Computed values

Calculations on GaAlAs2 [Cm] (+2% biaxial strain in the (001) plane) with GFN1-xTB (tight binding) yield an atomic volume of 23.3 A^3/atom.